* NbZr3Hf2N6 [P4mm]: TPSS density of states within about 0.4 eV of the Fermi level 0.340 states/eV per atom
* NbRb2Cl6 [Fm-3m], V_Nb⁰, supercell of 36 atoms: HSE06 (remark: doubtful: the run may have ended in a false, metastable or unconverged electronic or spin state) density of states within about 0.4 eV of the Fermi level 0.387 states/eV per atom